First-principles data

[r2SCAN ΔSCF on r2SCAN+rVV10 geometries] OH-terminated α-cristobalite SiO2(101) bearing 4.9 single Si–OH groups per square nanometer, surface O atom (bonded to Si, and to Sb of the adsorbate; 0.4 Å below the adsorbate-free surface's top heavy atom) beside the adsorbed product of the step O-SbCl2* + H2O → O-SbCl(OH)* + HCl (earlier: SbCl3 binds at O-H and loses Cl as HCl), adsorbed at a surface density of 0.61 × 10¹⁴ per cm² (remark: its lab check passed, but had no case like this; the product may have lower forms): initial-state part of the O 1s shift (relative to the substrate's own line) = -0.16 eV
[DFT-r2SCAN] Bi atom occupying an Ni site in amorphous Ni60Nb40, unweighted average over sites (remark: a learned potential made the glass): Bader charge of Bi = -0.42 e, Bader volume of Bi = 21.3 Å³, magnetic moment of Bi = 0 μB, distance from Bi to its nearest atom = 2.54 Å
[PBEsol on HSE06 geometries] β-Ga2O3 in C2/m, Ca on Ga's site, charge 0, spin 1/2, on the Ga site with 6 O at a mean 2.00 Å, about C1 symmetry, nucleus: Ga with 4 O at 1.81 to 1.91 Å, 1.91 Å from the atom with the most spin: quadrupole coupling eQVzz/h of ⁶⁹Ga = 28.2 MHz, net spin on the atom (in its Voronoi cell) = -0.003 electrons
[DFT-r2SCAN] diamond-cubic Ge in Fd-3m, vacancy of Ge next to interstitial O, net spin 1 μB at charge -1 and 0 μB at charge -2 (remark: such energies were too low in their lab check): vertical photoionization energy (electron release from charge -2) = 0.13 eV, vertical emission energy if radiative (hole capture at charge -2) = 0.32 eV
[r2SCAN molecular dynamics] Si(111):H (one H per top Si atom) after exchange of 5.2 H per nm² for F, one impact of a neutral 25 eV Ar atom, impinging along the normal, aimed 0.1 Å from the highest Si, with the line 0.10 Å from an H atom 1.5 Å over the top and 0.10 Å from an Si atom in the top level, surface at 0 K (remark: not checked against measurements; one trajectory, not a mean): kinetic energy of the reflected Ar = 1.80 eV, share of its energy that the reflected Ar keeps = 7.2 %, kinetic energy of the H ejected from the front = 5.14 eV, exit angle of the H ejected from the front (from the normal) = 45 degrees, exit angle of the reflected Ar (from the normal) = 3 degrees, scattering angle of the reflected Ar (from its incident direction) = 177 degrees
[rev-vdW-DF2] Si0.5Ge0.5(100)-(2×1), with one H on each dimer atom, band of the Ge-H stretch of GeH bonded to Ge and two Si (one mode per cell) at the reacting site after the step Si-H* + Hf(NEtMe)4 → Si-Hf(NEtMe)3* + HNEtMe, 1.2 nm² cell (remark: not checked against measurements; one random arrangement of the alloy; the product may have lower forms): infrared intensity (per cell, field normal to the surface) = 26 km/mol
[optB88-vdW on rev-vdW-DF2 geometries] hydroxylated monoclinic ZrO2(-111), with 4.5 bridging OH per nm², ordered monolayer of the silanetriol C4H12O3Si (O-H* + R-Si(OH)3 → O-Si(OH)2R* + H2O, R = butyl), 2.25 molecules per nm², 1 per cell (remark: this kind of calculation missed its lab check; such changes were mostly too negative; the silanes aren't cross-linked; protons moved, so the layer isn't quite the equation's product; includes a rearrangement of the surface): change in work function on coating (the step in the vacuum level, with no band bending) = -0.70 eV
[HISS] β-Si3N4, (C_Si–Hf_Si) defect complex, net magnetization 1 μB (q = +1), 0 μB (q = 0), metastable geometry for q = 0 (remark: such values missed their lab check): emission width at 0 K (electron capture at charge +1) = 0.60 eV
[HSE06 on r2SCAN+rVV10 geometries] rs-AlN with 8.33 cation% Ga and 8.33 cation% Gd, 0 GPa, Al40Ga4Gd4N48 quasirandom supercell, single configuration (remark: this method missed its lab check; 4f levels left out): calculated band gap (counting any defect levels) = 3.96 eV
[TASK on r2SCAN+rVV10 geometries] 2H-MoS2:Zr (P63/mmc, 12.5% Mo-site substitution, [Zr] = 2.3×10²¹ cm⁻³), layered bulk, periodic dopants (q = 0), undoped r2SCAN+rVV10 cell, w/o SOC (remark: not checked against measurements): shift of the valence band edge on doping (aligned at the host's cores) = 0.361 eV, spectral weight kept by the valence band edge = 80 %, share of the valence band edge on Zr = 7.3 %, shift of the conduction band edge on doping (aligned at the host's cores) = 0.099 eV, spectral weight kept by the conduction band edge = 84 %, share of the conduction band edge on Zr = 0.6 %
[HSE06 on r2SCAN geometries] a-InZnO (In:Zn = 1:2), H atom (neighbours Zn at 1.65 Å (which has 4 O), In at 1.85 Å (4 O); nearest O at 2.57 and 2.69 Å) at an O vacancy with one H 2.4 Å away (charge 0; as H on metal; the missing O was bonded to 2 In and 1 Zn; the metals nearest to the vacant site are In at 1.8 Å, Zn at 1.8 Å, In at 2.4 Å, In at 3.1 Å and Zn at 3.7 Å) (remark: not checked against measurements; a learned potential made the glass; this form is never the stable one in HSE06): isotropic ¹H hyperfine coupling = 16.8 MHz, principal ¹H hyperfine value (smallest in size) = 14.8 MHz, principal ¹H hyperfine value (middle in size) = 14.9 MHz, principal ¹H hyperfine value (largest in size) = 20.6 MHz
[HISS] O vacancy with added S near the interface of orthorhombic Hf0.5Zr0.5O2(100) on amorphous SiO2, at a depth of 0.3 Å in orthorhombic Hf0.5Zr0.5O2, measured from interface 1 (remark: one site in one model; not checked against measurements): passivation reaction energy (negative if exothermic) exchanging atoms with orthorhombic S8 (Fermi level at mid-gap of orthorhombic Hf0.5Zr0.5O2) = 1.42 eV, passivation reaction energy (negative if exothermic) from H2S, releasing H2 (Fermi level at mid-gap of orthorhombic Hf0.5Zr0.5O2) = 1.92 eV